DFT results

At the GGA-PBEsol level, Ni at the Σ11 (113)[1-10] symmetric tilt grain boundary in fcc Rh (1.19 solute atoms per nm²) (remark: the same calculation in r2SCAN missed its lab check) shows an impurity segregation energy at its preferred segregation site, relative to its preferred site in bulk rhodium (negative if bound) of -0.10 eV.